Computed values

[ωB97M-V//ωB97X-D3(BJ)] the gas-phase dissociative electron attachment e⁻ + Ti(O)H2 → TiH2⁻ + O (remark: not checked against measurements; unsure, as CCSD(T) disagrees; a ground state's spin is unsure): thermochemical threshold energy at 0 K = 6.18 eV
[r²SCAN] a-Ga-Zn-O (cation ratio Ga:Zn = 1:2), Zn atom (bonded to 3 O; to 4 O without the defect; 1.52 Å from the defect) at an O vacancy (charge 0; the missing O was bonded to 1 Ga and 3 Zn; nearest metals Zn at 1.5 Å, Ga at 1.7 Å, Zn at 2.0 Å, Zn at 3.1 Å and Zn at 3.2 Å) (remark: such values missed their lab check; a learned potential made the glass): quadrupole coupling C_Q of ⁶⁷Zn = 33.9 MHz, field-gradient asymmetry η = 0.67
[PBEsol ΔSCF on r²SCAN+rVV10 geometries] clean Cu(111), surface Cu atom (bonded to 9 Cu, and to N of the adsorbate; 0.2 Å above the adsorbate-free surface's top heavy atom; one of 2 alike) beside the adsorbed product of the step SiMe3* → SiMe2* + Me* (earlier: SiMe3(NMe2) dissociates at its bond to NMe2), coverage 1.14 per nm² (remark: its lab check passed, but had no case like this; the product may have lower forms): core-level Cu 2p3/2 binding energy (from the Fermi level, calibrated to one measured line) = 932.47 eV, core-level Cu 2p3/2 binding-energy shift (relative to the substrate's own line) = -0.34 eV
[HSE06 on r²SCAN geometries] amorphous In-Ga-Zn oxide (In:Ga:Zn = 1:1:4), In atom (bonded to 5 O at 2.04 to 2.26 Å), defect-free, quenched sample 2 (remark: such values missed their lab check, which had only other elements; a learned potential made the glass): quadrupole coupling C_Q of ¹¹⁵In = -274 MHz